Calculated properties

[r²SCAN+rVV10] Mo(110)/double-layer graphene coincidence interface containing Ni, substituting on the most open Mo site, one solute atom per 1.12 nm², matched at 16:22 surface cells, rotated by 6.2°, graphene strained by -0.1% and -2.6% (remark: not checked against measurements; an idealized interface, with no sites tried inside the graphene): E_seg vs. substitutional solute in bulk Mo (E_seg < 0: segregation favored) = -0.97 eV